When N2H4 adsorbed on Ru(0001) already carrying 2.9 CH2CHCH2 adsorbates per square nanometre (slab area 1.02 × 10⁻¹⁴ cm² per cell) is calculated with rev-vdW-DF2, the nearest surface Ru distance from adsorbate N is 2.23 angstrom, the internal N-H bond length of the adsorbate is 1.03 angstrom and the N-N bond length of the adsorbed species is 1.46 angstrom.